First-principles data

| crystal | space group | functional | result |
|---|---|---|---|
| Ca$_{2}$Ag$_{2}$In | P4/mbm | r²SCAN | closest Ag–Ag contact distance 2.76 Å; first-neighbor distance r(Ca–Ag) 3.00 Å; first-neighbor distance r(Ag–In) 3.11 Å |
| La$_{6}$Bi$_{2}$Sb$_{3}$Te | C2/m | r2SCAN+rVV10 | first-neighbor distance r(La–Sb) 3.24 Å; first-neighbor distance r(La–Bi) 3.28 Å; first-neighbor distance r(La–Te) 3.31 Å |